Computed values

zinc-blende Ge0.5Si0.5, Cd_Si, ordered model, charge -2, no free-carrier scattering
functional: HSE06 (partly with r2SCAN force constants) + T-matrix and Boltzmann transport
remark: the same calculation in r2SCAN missed its lab check on dopants that give free carriers; the real, disordered material conducts heat much less well
defect concentration nd that lowers κL by 10% at 300 K: 9.4e+17 per cm³
defect concentration nd that lowers κL by 50% at 300 K: 2.9e+19 per cm³

wurtzite BeO (P63mc), interstitial H next to interstitial H, charge 0, C3v symmetry, local vibrational mode: the 3rd highest of 3, mainly a rattling of the whole H2 molecule
functional: RPBE at r2SCAN's lattice
harmonic wavenumber: 1179 cm^-1

4H-SiC (P63mc), Mg on Si's site next to Si on C's site, on the quasi-cubic site of C and the quasi-cubic site of Si, net spin 1 μB at charge +1 and 0 μB at charge 0, in a metastable form at charge +1
functional: HISS
remark: one charge is never the lowest (negative U); from an extrapolated curve; such barriers missed their lab check, and real ones can be far lower
classical hole trapping barrier from configuration-coordinate potential energy curves, defect charge 0 before capture: 0.21 eV

octafluorocyclobutane adsorbed on chlorinated monoclinic HfO2(-111), with 2.3 terminal Cl and 6.9 bridging Cl per nm², coverage 0.76 per nm², intact
functional: rev-vdW-DF2//r2SCAN+rVV10
remark: not checked against measurements
E_ads (negative for stable adsorption): -0.28 eV

a (100) superlattice of anatase TiO2 and SiO2, 2 and 2 cation planes in turn, stress-free, space group P2/m, the ideal anatase cell's axes
functional: LDA
remark: not checked against measurements
unit-cell edge length a: 3.508 angstrom
cell parameter along the b axis: 3.594 angstrom
cell length c: 9.802 angstrom
V_cell/Z: 30.87 Å^3
maximum deviation from 90° of the angles between lattice vectors: 2.2 deg

MgO (Fm-3m), Al on Mg's site next to B on Mg's site, charge +2, atom: Al with 6 O at 1.92 to 2.05 Å, part of the defect
functional: r2SCAN ΔSCF
remark: such values missed their lab check, which had only other elements
Al 2p XPS chemical shift vs. Al on the Mg site (q = +1): 0.06 eV
initial-state Al 2p binding-energy shift with respect to the Al_Mg defect with charge +1: 0.04 eV
final-state screening term in ΔEB(Al 2p) relative to Al_Mg(q = +1): 0.02 eV

alpha-Al2O3 (#167), Si_Al–Ge_Al complex, charge -1, spin 1/2, about C3 symmetry
functional: PBEsol on HSE06 geometries
remark: this charge is never the stable one
summed spin population Σρ(Al): 0.09 electrons
summed spin population Σρ(Ge): 0.52 electrons
summed spin population Σρ(O): 0.39 electrons
summed spin population Σρ(Si): 0.00 electrons

SiO2-covered Si3N4, O vacancy (charge +2; 5.1 Å into the amorphous SiO2 from the interface; nearest its centre are O at 2.2 Å, O at 2.4 Å and Si at 2.5 Å) in a stack
functional: PBEsol on HSE06 geometries
remark: atoms' shifts narrowly missed their lab check; one small model of the interface
initial-state O 1s binding energy shift due to the defect, for a single atom 3.7 Å from the defect centre: 0.77 eV
initial-state Si 2p binding energy shift due to the defect, for a single atom 3.8 Å from the defect centre: 1.99 eV
initial-state O 1s binding energy shift due to the defect, for a single atom 3.8 Å from the defect centre: 0.99 eV
initial-state O 1s binding energy shift due to the defect, for a single atom 4.0 Å from the defect centre: 0.92 eV
initial-state Si 2p binding energy shift due to the defect, for a single atom 4.1 Å from the defect centre: 1.35 eV

the aqueous cleavage of the Ge-Ge bond of GeH(OH)2-GeH3 (a cluster model of germanium) by acid hydrolysis with H3O⁺, 3 further explicit waters, etchant at 1 mol/L, direct path with no adduct
functional: r2SCAN-D4/SMD//B3LYP-D4
remark: this method missed its lab check; probably too high, as the hydronium must stay beside the bond
Gibbs energy change ΔG for forming the prereaction complex from the separated reactants at 25 °C: 21.5 kJ mol⁻¹
G_rel of TS1 (Ge-O formation, Ge-Ge scission, H transfer, T = 25 °C, isolated reactants as zero): 181.2 kJ mol⁻¹
ΔG of the intermediate vs. separated reactants (bond broken, new group bound to the center, 25 °C): 163.0 kJ mol⁻¹
G(product complex) − G(separated reactants) at 25 °C: 20.6 kJ mol⁻¹

bare wurtzite ZnO(10-10), ordered monolayer of the phosphonic acid C6H2F5O3P (R-PO(OH)2 → RPO3H* + H*, R = pentafluorophenyl, H* on a surface anion), 2.39 molecules per nm², 2 per cell
functional: BEEF-vdW on rev-vdW-DF2 geometries
remark: not checked against measurements; protons moved, so the layer isn't quite the equation's product
monolayer formation energy per molecule from the uncoated substrate and the vapor (negative values favorable): -3.30 eV

H-terminated Si(100)-(2×1) (one H per dimer atom), band of the bend of SiH bonded to three Si (the lower in wavenumber of 2 such; 7 modes per cell) at the reacting site after the step Si-H* + Ir(acac)3 → Si-Ir(acac)2* + Hacac, 1.2 nm² cell
functional: r2SCAN+rVV10
remark: not checked against measurements; the product may have lower forms
IIR per cell (E ⊥ surface): 0.6 km/mol

ZrSiO4 (I41/amd), vacancy of O next to a vacancy of O, charge +1, spin 1/2, about C2v symmetry, nucleus: O with 1 Si at 1.63 Å and 2 Zr at 2.16 to 2.24 Å, 3.52 Å from the atom with the most spin, mean of 4 alike
functional: HSE06
¹⁷O principal hyperfine coupling constant (smallest in magnitude): -1.38 MHz
¹⁷O principal hyperfine coupling constant (middle by magnitude): -1.46 MHz
largest-magnitude principal value of the ¹⁷O hyperfine tensor: -5.89 MHz
core-polarization contribution to the ¹⁷O isotropic hyperfine coupling constant: 0.99 MHz

aqueous-phase scission of the Si-C linkage by HF2⁻ in the Si(OH)3-CH3 cluster representing an organosilicate low-κ dielectric, no further explicit waters, etchant at 1 mol/L, associative path
functional: ωB97M-V/SMD//B3LYP-D4
remark: this method missed its lab check; with so few waters the separated reactants lie too high, so the etchant seems too reactive
Eel(reactant complex) − Eel(separated reactants): -43.9 kJ mol⁻¹
electronic energy of transition state 1 (silicon–fluorine bond formation) referenced to the infinitely separated reactants: 8.4 kJ mol⁻¹
electronic energy change on forming the intermediate adduct from the isolated reactants: -22.8 kJ mol⁻¹
electronic energy of TS2 (Si-C bond cleavage and H transfer) relative to the separated reactants: 90.8 kJ mol⁻¹
E_elec(PC) rel. to isolated reactants: -163.2 kJ mol⁻¹

cubic boron monoarsenide, copper dopant on a boron site, in its lowest form at each charge
functional: DD-r2SCAN
remark: the spin is unsure; not checked against measurements
P_min (q = 0), lowest principal value of the elastic dipole tensor Pij (P > 0 for expansion): 6.8 eV
P2 (q = 0), elastic dipole tensor eigenvalue with P1 ≤ P2 ≤ P3 (positive for expansion): 7.4 eV
P1 in the 0 charge state (elastic dipole principal values ordered P1 ≥ P2 ≥ P3, positive for dilatation of the crystal): 16.2 eV

Br-terminated Ge(100)-(2×1) (one Br per dimer atom), etch step (*Ge)2GeBr2 + HCl(g) → (*Ge)GeBr2Cl + *GeH (HCl breaking the Ge-Ge back bond; once the site has reacted with 1 Br2), 1.28 nm² cell
functional: rev-vdW-DF2//r2SCAN+rVV10
remark: r2SCAN+rVV10 missed its lab check on barriers; includes the strain of a crowded layer; one ligand starts as a bridge to another atom; other bonds change too
activation barrier from an intermediate: 1.39 eV
transition-state energy minus the sum of the isolated reactant energies: 0.77 eV
Ea,rev: 0.87 eV
overall activation barrier ΔE‡ (largest uphill difference between any state and a subsequent one): 1.39 eV

Ru(0001), with a quarter layer of O in hcp hollows (2×2), C atom (in C8H20N2Si; bonded to 3 C and N; C-C 1.52 to 1.53 Å, C-N 1.52 Å) of reacted SiH2(NHtBu)2 (split into C8H20N2Si (on O and Ru) and 2 × H (on Ru)), coverage 0.57 per nm²
functional: r2SCAN ΔSCF on r2SCAN+rVV10 geometries
remark: its lab check passed, but had no case like this; other products may be lower
C 1s core-level binding energy (CLBE, Fermi-level reference, aligned to one measured peak): 285.91 eV